Simulation summary

1. reaction MoO2Br2(g) + 5 SiH3CH3(g) → MoSi2(s) + SiBr2(g) + 2 SiO(g) + 15/2 H2(g) + 5 CH3(g): CCSD(T) with measured sublimation enthalpies and rev-vdW-DF2's formation energy of the solid reaction enthalpy at 298 K 10.43 eV